Simulation summary

- Ca2FeIrO6 (C2/m): r²SCAN+U N(E$_F$) including spin-orbit coupling 0.26 per eV per atom
- Hf3ZrMn8 (R3m): DFT-r2SCAN N(E$_F$) including spin-orbit coupling 0.63 per eV per atom, atomisation energy per atom including spin-orbit effects 4.28 eV atom⁻¹
- BiC$_2$Y$_3$ (#194): DFT-r2SCAN N(E$_F$) including spin-orbit coupling 0.55 per eV per atom
- AlAu$_6$Y$_2$ (#164): DFT-r2SCAN N(E$_F$) including spin-orbit coupling 0.40 per eV per atom
- NbSe$_6$Ta$_2$ (#12): r²SCAN+rVV10 N(E$_F$) including spin-orbit coupling 0.42 per eV per atom
- BaBiNSr$_2$ (#123): r²SCAN+rVV10 N(E$_F$) including spin-orbit coupling 0.014 per eV per atom
- CaRhAu (Imma): DFT-r2SCAN N(E$_F$) including spin-orbit coupling 0.68 per eV per atom
- IrLa$_6$P$_2$S$_3$ (#12): r²SCAN+rVV10 N(E$_F$) including spin-orbit coupling 0.47 per eV per atom, atomisation energy per atom including spin-orbit effects 5.96 eV atom⁻¹
- Pt$_5$Rh$_3$ (#123): DFT-r2SCAN N(E$_F$) including spin-orbit coupling 1.32 per eV per atom, atomisation energy per atom including spin-orbit effects 5.21 eV atom⁻¹
- La$_6$RhSn$_2$ (#189): DFT-r2SCAN N(E$_F$) including spin-orbit coupling 0.97 per eV per atom
- AuCTi$_2$ (#166): DFT-r2SCAN N(E$_F$) including spin-orbit coupling 0.78 per eV per atom
- In$_7$Sn$_3$ (#12): DFT-r2SCAN N(E$_F$) including spin-orbit coupling 0.42 per eV per atom
- AlMg$_4$Pt$_2$Si (#187): DFT-r2SCAN N(E$_F$) including spin-orbit coupling 0.16 per eV per atom, atomisation energy per atom including spin-orbit effects 3.89 eV atom⁻¹
- AuCu$_5$Zn$_7$ (#44): DFT-r2SCAN N(E$_F$) including spin-orbit coupling 0.25 per eV per atom
- Ba2MnGaTe5 (Cmc21): r²SCAN+rVV10 N(E$_F$) including spin-orbit coupling 0.23 per eV per atom
- Sc6Ni2Te (Immm): DFT-r2SCAN N(E$_F$) including spin-orbit coupling 0.66 per eV per atom
- La$_5$Si$_2$Te (#140): DFT-r2SCAN N(E$_F$) including spin-orbit coupling 0.68 per eV per atom
- Re2C (P63/mmc): DFT-r2SCAN N(E$_F$) including spin-orbit coupling 0.25 per eV per atom
- Ta2AgAl3 (P63/mmc): DFT-r2SCAN N(E$_F$) including spin-orbit coupling 0.17 per eV per atom
- GePtY (#44): DFT-r2SCAN N(E$_F$) including spin-orbit coupling 0.31 per eV per atom
- FeIrO$_6$Ti (#163): r²SCAN+U N(E$_F$) including spin-orbit coupling 0.19 per eV per atom
- AuPd$_3$Sn$_2$ (#26): DFT-r2SCAN N(E$_F$) including spin-orbit coupling 0.31 per eV per atom
- InMnPt$_6$ (#225): DFT-r2SCAN N(E$_F$) including spin-orbit coupling 0.90 per eV per atom
- Au$_3$RhZn$_7$ (#63): DFT-r2SCAN N(E$_F$) including spin-orbit coupling 0.28 per eV per atom